First-principles data

RuCo2NiSi8 in R3m, at 7.5 GPa by r²SCAN → a-axis lattice constant 3.729 Å, cell parameter along the c axis 37.92 Å, calculated density 5.479 g/cm^3, average distance from each atom to its closest neighbor 2.268 Å, min. Ru–1NN distance 2.362 Å, d_max from Ru to its first coordination shell 2.525 Å
SnSi5Ge6 in Pmm2, #25 by PBEsol → a-axis lattice constant 3.989 Å, cell length b 11.99 Å, cell parameter along the c axis 5.632 Å, calculated density 4.282 g/cm^3, average distance from each atom to its closest neighbor 2.420 Å, min. Ge–1NN distance 2.392 Å